1. TiIn$_3$O$_6$ (R3): PBE+rVV10L (remark: doubtful: it includes the strain energy of another functional's geometry) energy of mixing from In2O3 and Ti2O3 in the R-3c structure 38.18 meV/atom